Crystal  Symmetry  Case  Theory  net spin magnetization integrated over the cell [μB]  Largest atomic spin magnetic moment [μB]
Ti2HfGeO8  P2/m, no. 10  N substitutional on O (next to 1 Ge and 2 Ti), 1 out of 16  PBE  1  0.586